Simulation summary

[r2SCAN+rVV10] L21 Cu2HfAl, (100) surface: surface energy = 2.34 J/m²
[DFT (r2SCAN)] LaMg2Si2 (P4/mmm, #123), (112) surface: surface energy = 1.17 J/m²
[r2SCAN+rVV10] CaIr2Ge2 (I4/mmm, #139), (105) surface: surface energy = 1.51 J/m²
[r2SCAN+rVV10] La2SbSe (P4/mmm, #123), (001) surface: surface energy = 0.71 J/m²
[DFT (PBEsol)] L21 ScAu2In, (331) surface: surface energy = 1.19 J/m²
[r2SCAN+rVV10] BaRhIn2 (Cmcm, #63), (112) surface: surface energy = 0.91 J/m²
[r2SCAN+rVV10] ThCr2Si2-type SrCo2Si2, (001) surface, spin-restricted: surface energy = 1.35 J/m²
[DFT (r2SCAN)] CeMg2Si2 (P4/mmm, #123), (100) surface: surface energy = 1.44 J/m²
[r2SCAN+rVV10] orthorhombic RuB2, (110) surface: surface energy = 2.51 J/m²
[DFT (r2SCAN)] Y2MgIr2 (Immm, #71), (112) surface: surface energy = 1.30 J/m²
[DFT (r2SCAN)] NbSi31 (I-43m, #217), (110) surface: surface energy = 1.51 J/m²
[r2SCAN+rVV10] BaAlGeH (P3m1, #156), (11-20) surface: surface energy = 0.98 J/m²
[r2SCAN+rVV10] Sr2AgO2Br (R-3m), (10-14) surface: surface energy = 0.63 J/m²
[DFT (r2SCAN)] Y2Ir2Ga (Immm, #71), (112) surface: surface energy = 1.31 J/m²
[r2SCAN+rVV10] Ba2AgO2Cl (R-3m, #166), (0001) surface: surface energy = 0.60 J/m²
[r2SCAN+rVV10] SrIr2Ge2 (I4/mmm, #139), (105) surface: surface energy = 1.45 J/m²
[DFT (r2SCAN)] Sc2Au (Pnma, #62), (010) surface: surface energy = 1.51 J/m²
[r2SCAN+rVV10] antiperovskite Ba3SnO, (110) surface: surface energy = 0.65 J/m²
[DFT (r2SCAN)] B2 ZrOs, (211) surface: surface energy = 2.72 J/m²
[r2SCAN+rVV10] Ba2CuO2Cl (R-3m, #166), (0001) surface: surface energy = 0.59 J/m²
[DFT (r2SCAN)] AlSi31 (I-43m, #217), (110) surface: surface energy = 1.60 J/m²
[r2SCAN+rVV10] CaRhSn2 (Cmcm, #63), (041) surface: surface energy = 1.00 J/m²
[r2SCAN+rVV10] ZrIn3 (I4/mmm, #139), (001) surface: surface energy = 1.38 J/m²
[DFT (r2SCAN)] Zn16S15Cl (I-43m, #217), (100) surface: surface energy = 0.55 J/m²